{"compound": "ZnO (zinc oxide)", "system": "P replacing O, total magnetization (μB): 0 for q = +1, 1 for q = 0", "method": "DD-r2SCAN", "remark": "one charge is never the lowest (negative U); a lower electronic state was found; one vibration describes it poorly; such values missed their lab check", "mean number of phonons emitted (Huang–Rhys factor) on relaxing in charge state +1 from the charge 0 geometry": 27, "effective phonon energy at charge +1, +1/0 configuration coordinate [meV]": 42, "effective phonon energy at charge 0, +1/0 configuration coordinate [meV]": 34}